Calculated properties

Mo2S2SeTe (P3m1) by rev-vdW-DF2 → formation energy -0.71 eV/atom
Ga3Al3As2PSb3 (P31m), P31m atomic arrangement with 33% mixed pairs by PBE → formation energy -0.27 eV/atom